1. low-density a-InGaZnO4 model with ρ = 5.24 g·cm⁻³, Zn atom (bonded to 4 O at 1.91 to 2.04 Å), defect-free, melt-quenched sample 1: r2SCAN with semicore states (remark: such values missed their lab check; a learned potential made the glass) ⁶⁷Zn C_Q 37.6 MHz